[rev-vdW-DF2//r²SCAN+rVV10] bare Co(0001), bis(ethylcyclopentadienyl)ruthenium adsorbed on a full inhibitor layer of acetylacetone (enol) (bound by Hacac → C5H7O2* + ½ H2; 2.7 per nm²), less one molecule per cell,, 1.47 nm² cell (remark: not checked against measurements): molecular adsorption energy (negative if bound) = -0.84 eV
[optB88-vdW//rev-vdW-DF2] NH2 adsorbed on Ru(0001) precovered with 0.6 cymene per nm², 1.59 nm² cell, cymene: p-cymene (remark: the same calculation in rev-vdW-DF2 missed its lab check on clean surfaces; the clean surface's cell may differ in width): change in adsorption energy from the clean surface (positive if weaker) = 0.06 eV
[HSE] SiO2/Si(001) interface, O atom (bonded to 2 Si at 1.61 to 1.62 Å with an angle of 139°; 5.7 Å into the amorphous SiO2 from the interface) in a stack (remark: one small model of the interface): intrinsic-atomic-orbital (IAO) charge of O (ground state) = -0.93 e
[rev-vdW-DF2] reaction Hacac* → acac* + H* on Ni/Si-terminated NiSi(111), Hacac: acetylacetone (enol), acac: acetylacetonate (remark: not checked against measurements): reaction energy (each species adsorbed separately) = -1.12 eV
[r²SCAN+rVV10] O2/Si0.5Ge0.5(100)-p(2×2), bare surface, buckled dimers, coverage 0.82 per nm², reacted: split into O (on Si) and O (on Ge and Si), 1 O-O bond opened (remark: this method missed its lab check; one random arrangement of the alloy; other products may be lower): reactive adsorption energy from the gas (negative if exothermic) = -7.37 eV
[LAK on r²SCAN geometries] amorphous Ga-Zn-O with Ga:Zn = 1:2, Zn atom (bonded to 4 O; 3.08 Å from the defect) at interstitial H (charge +1; as a hydroxyl; nearest metals Ga at 2.4 Å, Zn at 2.5 Å, Zn at 2.6 Å, Ga at 2.8 Å and Zn at 3.1 Å) (remark: such values missed their lab check; a learned potential made the glass): quadrupole coupling C_Q of ⁶⁷Zn = -18.5 MHz
[harmonic transition-state theory on rev-vdW-DF2] reaction Mo(C6H6)2* → Mo(cyclo[CCHCHCHCHCH])(C6H6)* + H* on Mo(110) precovered with 4.6 NH per nm², 1.75 nm² of surface per periodic cell (remark: this method missed its lab check on clean surfaces' barriers; may be too fast, as any rise to the separated fragments isn't counted): log10 of the forward rate constant in s⁻¹ (200 °C) = 5.3, log10 of the forward rate constant in s⁻¹ (300 °C) = 6.7, log10 of the forward rate constant in s⁻¹ (400 °C) = 7.7
[HSE] zinc-blende GaP [F-43m], Y on Ga's site (remark: this charge state isn't settled): distance from the Y atom to its nearest neighbour, P (charge 0) = 2.58 Å, displacement of the Y atom from the lattice site (charge 0) = 0.23 Å
[r²SCAN] gallium nitride, Al_i, in the most stable geometry along its diffusion pathway (remark: not checked against measurements): lowest principal value of the elastic dipole (positive if it expands the crystal) (charge +3, Fermi level at the valence band top) = 9.3 eV, middle principal value of the elastic dipole (positive if it expands the crystal) (charge +3, Fermi level at the valence band top) = 19.5 eV, highest principal value of the elastic dipole (positive if it expands the crystal) (charge +3, Fermi level at the valence band top) = 19.5 eV
[r²SCAN+rVV10] wurtzite Al0.67Sc0.33N with Zn on 4.17% of the cation sites and O on 4.17% of the anion sites, stress-free, one quasi-random Al30Sc16Zn2N46O2 cell (remark: not checked against measurements): lattice constant a = 3.275 Å, lattice constant c = 4.960 Å
[rev-vdW-DF2] Ta(CH3O)3 adsorbed on Si-terminated TaSi2(10-12) (remark: this method missed its lab check; the surface itself rearranges): formation energy (against Ta(s), CH4(g), H2O(g) and H2(g)) = -0.29 eV
[r²SCAN+rVV10] monoclinic (P21/c) ZrO2 with Sc on 12.5% of the cation sites and compensating vacancies on 3.12% of the O sites, stress-free, one quasi-random Zr28Sc4O62 cell: effective coordination number of Sc = 6.2, mean bond length of Sc = 2.125 Å, effective coordination number of Zr = 6.5, mean bond length of Zr = 2.134 Å, effective coordination number of O = 3.4, mean bond length of O = 2.135 Å
[HISS] low-density a-InGaZnO4 (5.53 g/cm³) with interstitial H, model 4 (168 atoms/cell), Fermi level at E_C, reservoir ½H2 (remark: a learned potential made the glass; the activation energy is too high, to judge by measurements; corrected for the glass's own relaxation): lowest formation energy plus long-range migration barrier (charge +1) = 0.65 eV
[ωB97M-V//ωB97X-D3(BJ)] loss of I⁺ from gas-phase GeFI3⁺ leaving neutral GeFI2 (remark: not checked against measurements): dissociation energy at 0 K = 3.10 eV
[LAK on r²SCAN geometries] amorphous oxide with a metal composition of In:Ga:Zn = 1:2:1, Ga atom (neighbours O at 1.81, 1.85 and 1.97 Å; nearest metal Ga at 2.87 Å; 1.75 Å from the defect) with the most spin in its sphere at an O vacancy (charge +1; the missing O was bonded to 1 In and 2 Ga; nearest metals Ga at 1.7 Å, In at 2.0 Å, Ga at 2.4 Å, Zn at 2.7 Å and Ga at 3.6 Å) (remark: a learned potential made the glass; this form is never the stable one in HSE06): net s spin on the atom (in its PAW sphere) = 0.082 electrons, net p spin on the atom (in its PAW sphere) = 0.092 electrons, net d spin on the atom (in its PAW sphere) = 0.007 electrons
[r²SCAN] amorphous oxide with a metal composition of In:Ga:Zn = 10:1:1, Ga atom (bonded to 5 O; 3.96 Å from the defect) at an O vacancy (charge +2; the missing O was bonded to 3 In; nearest metals In at 1.9 Å, In at 2.2 Å, In at 2.6 Å, In at 3.5 Å and In at 3.7 Å) (remark: such values missed their lab check; a learned potential made the glass; the structure isn't a minimum in HSE06; includes a lasting rearrangement of the glass): quadrupole coupling C_Q of ⁷¹Ga = 11.6 MHz, field-gradient asymmetry η = 0.57
[GGA-PBEsol] monoclinic hafnium oxide, Zr_Hf, uncharged: on-site force constant of Zr (softest direction) = 22.1 eV/Å², on-site force constant of Zr (intermediate direction) = 24.0 eV/Å², on-site force constant of Zr (stiffest direction) = 24.2 eV/Å²
[scalar-relativistic Hartree-Fock] isolated neutral Zr–La atom pair, lowest state found, impact parameter b = 0, vs. E_cm (remark: not checked against measurements): distance of closest approach (at 1 eV) = 2.286 Å, distance of closest approach (at 3 eV) = 2.095 Å, distance of closest approach (at 10 eV) = 1.832 Å, distance of closest approach (at 30 eV) = 1.566 Å, distance of closest approach (at 100 eV) = 1.261 Å, distance of closest approach (at 300 eV) = 0.980 Å
[ωB97X-D3(BJ)] gaseous AlMe2(OH), name: hydroxodimethylaluminium: Hirshfeld charge on the Al atom = 0.62 e, Hirshfeld charge on each methyl ligand = -0.18 e, Hirshfeld charge on the hydroxo ligand = -0.25 e
[r²SCAN + Boltzmann transport with a constant mean free path] Sn2Ag2Ba [I4/mmm], after r2SCAN structural relaxation (remark: this method missed its lab check; the bands' parts of the mean Hall coefficient nearly cancel, so unequal scattering could change even its sign): ordinary weak-field Hall coefficient at 295 K (negative if electron-like) (field along a) = 0.914 ×10⁻¹⁰ m³/C, ordinary weak-field Hall coefficient at 295 K (negative if electron-like) (field along c) = -0.519 ×10⁻¹⁰ m³/C, ordinary weak-field Hall coefficient at 295 K (negative if electron-like) (averaged over directions) = 0.436 ×10⁻¹⁰ m³/C
[RPBE on r²SCAN geometries] dititanium nitride [P42/mnm], Cu_i (remark: not checked against measurements): solution energy (against bulk Cu) = 3.33 eV
[r²SCAN+rVV10] non-defective In–O bond near the a-Al2O3/In2O3(001) (bixbyite) interface, 0.6 Å into the bixbyite In2O3 from interface 2, total charge 0, reaction: In-O + H2 → In-H + H-O (remark: one path at one site in one model; not checked against measurements): forward barrier = 1.37 eV
[r²SCAN+rVV10] methylated a-SiO2 representing SiOCH, with surface densities of 2.8 nm⁻² for Si-CH3 and 1.4 nm⁻² for OH, reaction Hhfac → hfac* + H* (by O-H scission, opening one of the surface's Si-O bonds; Hhfac = hexafluoroacetylacetone (enol)), cell footprint 1.45 nm² (remark: one patch of a glass that a learned potential made; the slab may have a lower form): H-O distance at the transition state (a bond that the reaction forms) = 1.08 Å, O-Si distance at the transition state (a bond that the reaction forms) = 2.03 Å, O-H distance at the transition state (a bond that the reaction breaks) = 1.43 Å, O-Si distance at the transition state (a bond that the reaction breaks) = 1.79 Å, lower bound on the transition state's imaginary frequency = 70 cm-1
[HSE] Al,Ga-codoped m-ZrO2 (P21/c), 3.12% Al and 3.12% Ga per cation site, compensating V_O on 1.56% of O sites, 0 GPa, Zr30AlGaO63 quasirandom supercell, single configuration (remark: not checked against measurements): shortest edge of the pseudocubic cell = 5.144 Å, middle edge of the pseudocubic cell = 5.161 Å, longest edge of the pseudocubic cell = 5.327 Å
[rev-vdW-DF2] C penetration into Pd(100), carbon at 1.6 atoms per nm², moving from its lowest energy minimum at depths up to 2.15 Å to its lowest at depths of 2.15 to 4.3 Å: overall barrier (without zero-point energy) = 1.29 eV, zero-point correction to the barrier = -0.01 eV, rate prefactor (300 °C) = 6.6e+12 s⁻¹
[ωB97M-V//ωB97X-D3(BJ)] gas-phase decomposition of the SeH(SiH3)⁻ anion to SiH3⁻ and neutral SeH (remark: not checked against measurements; the ion is at best metastable): dissociation energy at 0 K = 1.47 eV
[HSE06+rVV10 on r²SCAN+rVV10 geometries] Zn (single atom) / pristine free-standing graphene (remark: the same calculation in r2SCAN+rVV10 missed its lab check): binding energy (at its deepest site, against the free atom, positive if bound) = 0.15 eV, energy relative to the free atom (at the transition state for passing through) = 10.95 eV
[HSE06-D3(BJ)//r²SCAN+rVV10] a-Al2O3 (7.2 OH/nm²), WCl5 adsorbed on a full inhibitor layer of aniline (bound by aniline + OH* → C6H6N* + H2O; 4.5 per nm²), cell footprint 1.11 nm² (remark: not checked against measurements; its electronic state is in doubt; one patch of a glass that a learned potential made; the slab has a lower form): molecular adsorption energy (negative if bound) = -0.50 eV
[RPBE + Boltzmann transport with electron-phonon scattering] Heusler InTiCu2 (remark: the same calculation in r2SCAN missed its lab check on Hall coefficients for a constant mean free path): ordinary weak-field Hall coefficient at 295 K (negative if electron-like) = -2.59 ×10⁻¹⁰ m³/C, phonon-limited Hall mobility at 295 K = 12 cm²/(V s)
[PBE0-D3(BJ)//ωB97X-D3(BJ)] gaseous Ni(PMe3), name: (trimethylphosphine)nickel (remark: not checked against measurements; an electronic state is unsure): anion vertical detachment energy (the anion is in loosely held pieces) = 1.21 eV
[ωB97M-V//ωB97X-D3(BJ)] gaseous Ru(NH2), name: amidoruthenium (remark: not checked against measurements; a ground state's spin is unsure; spin-contaminated): adiabatic electron affinity = 0.73 eV, anion vertical detachment energy = 0.76 eV
[r²SCAN-D4//ωB97X-D3(BJ)] the gas-phase dissociative ionization e⁻ + C2HF → C2F⁺ + H + 2 e⁻, parent molecule: fluoroacetylene: thermochemical threshold energy at 0 K = 16.50 eV